Simulation summary

reaction Rh(CH2CHCHCH2)(Cp)* → Rh(Cp)* + CH2CHCHCH2* on Rh(111) precovered with 12.7 H per nm², 1.57 nm² surface supercell | harmonic transition-state theory on RPBE//rev-vdW-DF2 (remark: no saddle was found on the path; may be too fast, as any rise to the separated fragments isn't counted) | base-10 logarithm of the reaction probability per incident gas molecule at 300 °C, if not blocked by the layer -16.5
diffusion of the interstitial F along the Σ11 (113)[1-10] symmetric tilt grain boundary in fluorite NiSi2 | DFT (PBEsol) (remark: not checked against measurements; some host atoms leave their sites in the lowest form) | migration barrier E$_m$, [1$\bar{1}$0] direction 1.65 eV | migration barrier E$_m$, [33$\bar{2}$] direction 2.05 eV | lowest activation energy for migration along the boundary minus that in the bulk 0.49 eV | migration barrier in the easiest direction minus the bulk's, plus the segregation energy -1.56 eV
tetragonal (P42/nmc) ZrO2 with In on 6.25% of the cation sites and compensating vacancies on 1.56% of the O sites, clamped to the polar phase's (001) plane at 0% biaxial strain, in its own lowest orientation, one quasi-random Zr30In2O63 cell | r2SCAN+rVV10 | average Bader charge per O atom -1.34 e
S on O's site near the interface of amorphous HfO2 on monolayer MoS2, 1.4 Å into the amorphous HfO2 from interface 2, at a site bonded to 3 Hf, Fermi level at the VBM of monolayer MoS2, against orthorhombic S8 and O2 molecules | HSE06+D3(BJ) (remark: one site in one model; includes a wider rearrangement of the stack; not checked against measurements) | E^f (q = +2) -1.49 eV | E^f (q = +1) 1.20 eV | E^f (q = 0) 1.98 eV
V_In near the interface of coherently strained In$_{0.5}$Ga$_{0.5}$As on InP(001), 8.1 Å into the In$_{0.5}$Ga$_{0.5}$As from interface 1, site bonded to 4 As | TASK (remark: one site in one model; the same calculation in HSE06 missed its lab check) | energy of the -2/-3 transition level relative to the valence-band edge of In$_{0.5}$Ga$_{0.5}$As 0.57 eV
Ru(0001)-(2×2) with 0.25 ML of O in hcp sites, surface Ru atom (bonded to H and 9 Ru; 1.2 Å below the adsorbate-free surface's top heavy atom) beside intact adsorbed 2,2,6,6-tetramethyl-3,5-heptanedione (enol), surface coverage 0.57 nm⁻² | r2SCAN ΔSCF on r2SCAN+rVV10 geometries (remark: its lab check passed, but had no case like this) | E$_B$(Ru 3d5/2) (E$_F$ = 0, calibrated to one experimental line) 279.52 eV | E$_B$(Ru 3d5/2) − E$_B$(substrate Ru 3d5/2) -0.48 eV | Ru 3d5/2 CLS in the initial-state approximation, relative to the substrate peak -0.43 eV | ΔBE_final(Ru 3d5/2) vs. substrate peak -0.05 eV
solid Cr(C7H5N)2 (C7H5N has SMILES N#Cc1ccccc1), crystal of discrete molecules packed in P21/c, 4 f.u. in the primitive cell | rev-vdW-DF2 (remark: this method missed its lab check on differences between like compounds) | zero-point contribution to ΔH$_{sub}$ -4.0 kJ/mol
bare Re(0001) surface, ordered monolayer of the amine C4H11N (R-NH2 → RNH2*, R = butyl), Γ = 3.81 molecules nm⁻², 1/cell | optB88-vdW on rev-vdW-DF2 geometries (remark: this kind of calculation missed its lab check; such changes were mostly too negative; noisy by about 0.05 eV) | overlayer-induced change in work function ΔW -2.67 eV
silicon-rich hydrogenated amorphous silicon nitride (SiN:H) with 13% H (modelled as Si52N56H16), reaction Si-H + H2 → Si-H + H2 of one molecule with one Si-H bond, at one 1.46 Å bond picked as typical, with the attacked Si bonded to 1 H, 2 N and 1 Si, and the leaving H to 1 Si | r2SCAN+rVV10 (remark: barely checked against measurements; the glass is a bond-switching model; other bonds change too; probably about 0.2 eV too low, to judge by coupled cluster on molecules) | E$_{TS}$ (vs. free gas + empty glass) 2.66 eV | transition-state energy above the molecule's lowest state beside the bond 2.61 eV
amorphous mixed oxide of indium, gallium and zinc in the atomic proportions 1:1:2, O atom (bonded to 2 In and 1 Zn at 1.91 to 2.05 Å), quenched, defect-free, sample ID 8 | r2SCAN meta-GGA (remark: such values missed their lab check; a learned potential made the glass) | C_Q(¹⁷O) 5.54 MHz | asymmetry parameter η of the electric field gradient tensor 0.32
reaction MoCp2Cl2* + Si* → MoCp2Cl* + SiCl* on Mo(110) precovered with 11.4 Si per nm², 1.75 nm² surface supercell | r2SCAN+rVV10//rev-vdW-DF2 (remark: the same calculation in rev-vdW-DF2 missed its lab check on clean surfaces' barriers; the clean surface was searched harder than the layer; it binds differently on the clean surface; the clean surface's cell may differ in width) | transition-state destabilisation relative to the clean surface, both energies referenced to the gas (positive = less stable) 2.05 eV
PbTiO$_3$ in its perovskite form, (111)-oriented film, +2% biaxial strain, Cm, a$_{pc}$ ≤ b$_{pc}$ ≤ c$_{pc}$, single-domain, 0 K, clamped | DFT-LDA (remark: the same calculation in r2SCAN+rVV10 missed its lab check; the cell is polar, so this may be a frozen ferroelectric's response) | ΔD/(ε$_0$ ΔE) normal to the film between E = ±1 MV/cm 194 | out-of-plane polarization change ΔP$_⊥$ under a field of 1 MV/cm applied in the stiffer sense 14.88 μC cm⁻² | energy-storage density W at 1 MV/cm normal to the film in the stiffer sense 7.15 J/cm³
MgZnSe$_2$ in P$\bar{4}$m2, vanadium substituting for Mg, ordered alloy | DD-RSH-CAM (remark: this method missed its lab check on levels) | PL FWHM (300 K, electron capture, initial charge +1) 0.41 eV
monoclinic ZrO2 in P21/c, Cl on O's site next to La on Zr's site, charge -1, spin 1/2, on the O site with 3 Zr at a mean 2.09 Å, about C1 symmetry, nucleus: Zr with 7 O at 2.06 to 2.30 Å, 3.09 Å from the atom with the most spin | PBEsol on HSE06 geometries (remark: not checked against measurements) | ⁹¹Zr nuclear quadrupole coupling constant (NQCC) 12.2 MHz
monoclinic hafnium(IV) oxide, S$_{O}$-Si$_{Hf}$ complex, charge +1, spin 1/2, on the O site with 4 Hf at a mean 2.20 Å, about C1 symmetry, nucleus: O with 3 Hf at 2.03 to 2.15 Å, 3.14 Å from the atom with the most spin | r2SCAN on HSE06 geometries (remark: this charge is never the stable one) | C$_Q$(¹⁷O) -0.55 MHz | Voronoi spin population of the atom 0.029 electrons
theta-Al2O3 in C2/m, vacancy of O next to interstitial H, charge 0, spin 1/2, on the O site with 3 Al at a mean 1.79 Å, about Cs symmetry, nucleus: O with 4 Al at 1.80 to 1.99 Å, 1.8 Å from the atom with the most spin, mean of 2 alike | HSE06 hybrid DFT (remark: this charge is never the stable one) | integrated p spin density inside the atomic PAW sphere 0.023 electrons
clean (110)-oriented InP surface, reaction As(CH3)3(g) → As(CH3)2* + CH3* (dissociative adsorption; As(CH3)2 goes to the P atom and CH3 to the In atom) at two bonded surface atoms (bare In and bare P), 1.47 nm² surface cell | r2SCAN+rVV10 (remark: charges from the smooth valence density) | q$_{Bader}$(reacting P) at the TS -0.85 e | q$_{Bader}$(reacting In) at the TS 0.97 e | q$_{Bader}$(reacting As) at the TS 0.84 e | q$_{Bader}$(reacting C) at the TS -0.40 e
amorphous In-Ga-Zn oxide (In:Ga:Zn = 1:2:1), Ga atom (with a share of the trapped electrons; neighbours O at 1.84, 1.89 and 1.91 Å; nearest metal In at 2.85 Å; 1.7 Å from the defect) at an O vacancy (charge 0; the missing O was bonded to 1 In, 1 Ga and 1 Zn; nearest metals Ga at 1.7 Å, In at 1.8 Å, Zn at 1.9 Å, Ga at 3.7 Å and In at 4.0 Å) | HSE06 on r2SCAN geometries (remark: such values missed their lab check; a learned potential made the glass) | C_Q (e²qQ/h) of ⁷¹Ga -16.2 MHz | asymmetry parameter η of the electric field gradient tensor 0.27
transition state for MoCl$_5$ + SiH$_3$OH → Mo(OSiH$_3$)Cl$_4$ + HCl in the gas phase, doublet path; second reactant: a molecular model of a lone silanol, in its smallest model; surface modeled: silica | ωB97X-D3(BJ) | forming H–Cl bond length 1.48 Å | Mayer bond order of the forming H-Cl bond 0.60
the reaction CH3NCH* → CH2NCH* + H* on Si-terminated IrSi(011) (axes b < a < c) precovered with 7.6 Si per nm², 1.57 nm² cell | harmonic transition-state theory on optB88-vdW//rev-vdW-DF2 (remark: the same calculation in rev-vdW-DF2 missed its lab check on clean surfaces' barriers; the surface itself rearranges) | 200 °C forward rate constant, log10(k/s⁻¹) 1.5 | 300 °C forward rate constant, log10(k/s⁻¹) 3.4 | 400 °C forward rate constant, log10(k/s⁻¹) 4.7 | log10 of the reverse rate constant in s⁻¹ at 300 °C, per site at unit coverages 5.8
CH$_2$NH* dissociating to CH$_2$N* + H* on Al/Cu-terminated θ-CuAl$_2$(101) | rev-vdW-DF2 (remark: this method missed its lab check) | transition-state energy relative to the adsorbed reactant 1.23 eV | transition-state energy relative to the gas-phase reactant -0.44 eV
Si$_{0.5}$Ge$_{0.5}$(100) with OH at each dimer's Si site and H at its Ge site, arranged on alternate sides of the dimer row, loss peak (mostly the O-H stretch of OH bonded to Si) in the infrared difference spectrum (after less before, reacting groups only, field normal to the surface, 20 cm-1 line width) of the step O-H* + HfCl4 → O-HfCl3* + HCl, 1.2 nm² supercell | r2SCAN+rVV10 (remark: not checked against measurements; one random arrangement of the alloy; the product may have lower forms) | infrared (IR) absorption intensity lost per simulation cell, as for one line of the same height 45 km/mol
amorphous In-Ga oxide (In:Ga = 3:1), O atom (bonded to 3 In and 1 Ga; to 2 In and 1 Ga without the defect; 3.65 Å from the defect) at an O vacancy holding two H (charge +2; as one H on metal and a hydroxyl; the missing O was bonded to 3 In and 1 Ga; nearest metals In at 2.1 Å, Ga at 2.2 Å, In at 2.2 Å, In at 2.5 Å and In at 3.4 Å) | r2SCAN meta-GGA (remark: such values missed their lab check; a learned potential made the glass) | C_Q(¹⁷O) -3.08 MHz | asymmetry parameter η of the electric field gradient tensor 0.41
Si$_2$H$_6$ adsorption on the Ru/Si-terminated CsCl-type RuSi(110) surface bearing 12.3 F per nm², 0.97 nm² surface supercell | optB88-vdW//rev-vdW-DF2 (remark: the same calculation in rev-vdW-DF2 missed its lab check on clean surfaces; the surface itself rearranges; the layer rearranges into a lower form than its reference; an adsorbed state may be short-lived; it may split as it lands; the layer has a lower arrangement that the search missed; may include a further rebuilding of the surface) | adsorption energy, with more negative values meaning stronger binding -0.59 eV